DFT results

r2SCAN run on T2-phase Ta5GeB2 (110) surface, top layer B, then Ta4B2 finished: vacuum work function = 4.78 eV